DFT results

r²SCAN+rVV10 predicts that the (101) surface of ordered HgSn0.5Si0.5As2 in I-4, #82 has a surface energy of 0.67 J/m². r²SCAN gives the (111) surface of Sc2AgS in Cmcm, #63 a surface energy of 0.92 J/m². r²SCAN gives the (11-20) surface of Mg2Rh3Bi in P-3m1, #164 a surface energy of 1.20 J/m². r²SCAN gives the (10-13) surface of HoCuGe in P63mc a surface energy of 1.48 J/m². r²SCAN predicts that the (11-1) surface of Cd7BeIn16Br32 in C2/m, #12 (remark: perhaps lowered by a distortion) has a surface energy of 0.06 J/m². r²SCAN+rVV10 predicts that the (010) surface of AgZnGaS3 in Cm, #8 has a surface energy of 0.55 J/m². r²SCAN gives the (221) surface of PaZrCo in P4/mbm, #127 (no spin) a surface energy of 1.80 J/m². r²SCAN gives the (110) surface of Cr2Ir in Fd-3m, #227 (no spin) a surface energy of 3.27 J/m². r²SCAN+rVV10 predicts that the (011) surface of Co3Ga2Ge2 in Immm has a surface energy of 1.57 J/m². r²SCAN predicts that the (0001) surface of Co2Ga3 in P-3m1, #164 has a surface energy of 1.61 J/m². r²SCAN+rVV10 gives the (11-23) surface of stannum indium sulfide (In4SnS8) in R3m, #160 a surface energy of 0.44 J/m². r²SCAN predicts that the (11-20) surface of omega-zirconium has a surface energy of 1.85 J/m². Measurements on Zr (α (hcp), P63/mmc) find a mean surface energy of 1.9 J/m². r²SCAN gives the (110) surface of Th2MgGe2 in P4/mbm a surface energy of 1.20 J/m². r²SCAN predicts that the (101) surface of AgPb16Zr12Ti3O48 in P1, #1 (remark: may be polar) has a surface energy of 0.90 J/m². r²SCAN gives the (110) surface of La3AuO in Pnma, #62 a surface energy of 0.91 J/m². r²SCAN gives the (114) surface of Pr3Cu4Si4 in Immm a surface energy of 1.24 J/m². r²SCAN predicts that the (101) surface of chalcopyrite zinc tin arsenide (remark: may be polar) has a surface energy of 0.80 J/m². r²SCAN predicts that the (111) surface of plutonium monosilicide (PuSi) in Pnma, #62 has a surface energy of 1.27 J/m². r²SCAN+rVV10 predicts that the (001) surface of ordered Hg0.5Cd0.5S in P-4m2, #115 has a surface energy of 0.32 J/m². r²SCAN+rVV10 gives the (103) surface of TbBiO2Cl2 in P4mm, #99 a surface energy of 0.82 J/m². r²SCAN gives the (120) surface of Ag8BiGa7O16 in P1 a surface energy of 0.81 J/m². r²SCAN gives the (001) surface of LaTiGe in P4/nmm, #129 a surface energy of 0.51 J/m². r²SCAN gives the (102) surface of V32N3 in P2/m, #10 a surface energy of 2.70 J/m². r²SCAN gives the (100) surface of ordered AgMg2Ga0.875Al0.125Te4 in I-42m, #121 a surface energy of 0.87 J/m².